First-principles data

| crystal | symmetry | case | theory | remark | result |
|---|---|---|---|---|---|
| AgAlSiTe4 | I-4 | under uniaxial strain of +2.4% in the [001] direction | LAK | - | energy relative to the unstrained cell 1.575 meV/atom; uniaxial stress, positive in tension 0.663 GPa |
| Cd4Mg3S2Se5 | R3m | +2.4% biaxial strain in the (11-20) plane | vdW-DF3-opt1 | - | energy relative to the unstrained cell 8.935 meV/atom; mean in-plane stress, positive in tension 2.803 GPa |
| FeB-type TiSi | Pnma | +1.5% shear strain between [010] and [001] | PET-OMAD-S (machine-learned potential) | - | energy relative to the unstrained cell 0.883 meV/atom; shear stress 1.299 GPa |
| Ti3Si4C7 | R3m | +2.4% biaxial strain in the (0001) plane, other dimensions held | SevenNet-l3i5+D3(BJ) (machine-learned potential) | - | energy relative to the unstrained cell 15.63 meV/atom; mean in-plane stress, positive in tension 8.948 GPa |
| Hg3MgS4 | Amm2 | applied [001]–[010] shear of +1.2% | DFT (PBEsol) | - | energy relative to the unstrained cell 0.263 meV/atom; shear stress 0.284 GPa |
| CuScSeTe | R3m | under uniaxial strain of -3% in the [11-20] direction | MACE-MPA-0 (machine-learned potential) | - | energy relative to the unstrained cell 2.614 meV/atom; uniaxial stress, positive in tension -0.995 GPa |
| Au3Ta2 | I4/mmm | +2% axial strain along [100] at fixed cross-section | DFT (PBEsol) | doubtful | energy relative to the unstrained cell 6.292 meV/atom |
| BaCa4Se2Te3 | Cm | +2.4% biaxial strain parallel to (010) | PET-OMat-S (machine-learned potential) | - | energy relative to the unstrained cell 7.982 meV/atom; mean in-plane stress, positive in tension 1.605 GPa |
| Ag2CuIn2 | C2/m | +3% biaxial strain parallel to (010) | PET-MAD-S 1.6 (machine-learned potential) | - | energy relative to the unstrained cell 8.117 meV/atom; mean in-plane stress, positive in tension 2.293 GPa |
| SSiU | P4/nmm | +1.6% biaxial strain parallel to (001) | DFT (r2SCAN) | doubtful | energy relative to the unstrained cell 7.116 meV/atom; mean in-plane stress, positive in tension 3.562 GPa |
| As4B3Ga3Sb2 | P3m1 | -3.6% biaxial strain parallel to (0001) | PET-MAD-S 1.6 (machine-learned potential) | - | energy relative to the unstrained cell 27.82 meV/atom; mean in-plane stress, positive in tension -6.641 GPa |
| MgZnO2 | P3m1 | -3% uniaxial strain along [11-20] | PET-OMAD-S (machine-learned potential) | - | energy relative to the unstrained cell 4.125 meV/atom; uniaxial stress, positive in tension -3.790 GPa |